DFT (r2SCAN) gives Al$_{3}$ZnY$_{4}$ in No. 123 a ρ of 4.487 g/cm3, an avg. NN distance r$_{NN}$ of 3.106 Å, an a of 5.081 Å, a lattice constant c of 7.197 Å and an average Al-site bond length (8 nearest neighbors) of 3.118 Å.
DFT (PBEsol) predicts that AlPtRuNb in No. 119 has a frequency of the lowest Γ-point optical mode (negative values denote imaginary frequencies) of 129.2 cm-1.
SCAN0 gives Bi$_{2}$ScNaO$_{6}$ in No. 146 (-1.5% (0001) biaxial strain) a calculated VBM–CBM gap of 2.74 eV.
DFT (r2SCAN) gives GaY in No. 63 (cell parameters taken from YSi) a DOS near E$_{F}$ (about ±0.2 eV) of 0.702 states/eV per atom and a mean Fermi velocity ⟨v$_{F}$⟩ of 3.312 10⁵ m/s.
DFT (r2SCAN) gives Ir$_{3}$Rb$_{2}$CsSe$_{6}$ in No. 8 (remark: doubtful) a directionally averaged hole effective mass (harmonic mean) of 0.894 m₀.
DFT (PBEsol) gives SnSiO4 in Cmmm a frequency of the lowest Γ-point optical mode (negative values denote imaginary frequencies) of 135.7 cm-1, a directionally averaged lattice thermal conductivity κ$_{L}$ at 300 K of 28.30 W/m-K and a mean κ$_{lat}$ of the monoisotopic crystal at T = 300 K of 29.41 W/m-K.
DFT (PBEsol) predicts that Y$_{2}$SrP in No. 166 (cell parameters taken from CaY$_{2}$P) has a calculated VBM–CBM gap of 0.00 eV.
DFT (PBEsol) predicts that brownmillerite In$_{2}$Sr$_{2}$O$_{5}$ in No. 46 (under uniaxial strain of +1% in the [001] direction) (remark: without LO-TO splitting) has a maximum zone-center phonon frequency (no LO-TO splitting) of 655 cm-1.
r2SCAN+rVV10 predicts that ordered SnS$_{0.5}$Te$_{0.5}$ in No. 166 (2 GPa) (remark: without LO-TO splitting) has a maximum zone-center phonon frequency (no LO-TO splitting) of 168 cm-1.
hybrid DFT (HSE06) gives NbTaZr in No. 107 a DOS near E$_{F}$ (about ±0.2 eV) of 0.957 states/eV per atom, a mean Fermi velocity ⟨v$_{F}$⟩ of 4.469 10⁵ m/s, a Voigt–Reuss–Hill shear modulus of 46.33 GPa, a VRH Young's modulus of 124.8 GPa, an elastic stiffness constant C$_{11}$ of 203.9 GPa and an elastic stiffness constant C$_{12}$ of 78.19 GPa.
DFT (r2SCAN) predicts that Ni$_{2}$TaSi$_{2}$ in No. 139 (cell parameters taken from HfNi$_{2}$Si$_{2}$) has a frequency of the lowest Γ-point optical mode (negative values denote imaginary frequencies) of 86.30 cm-1.
DFT (r2SCAN) gives ordered In$_{0.75}$Ga$_{0.25}$ in No. 221 a volume per atom of 24.1 Å³/atom.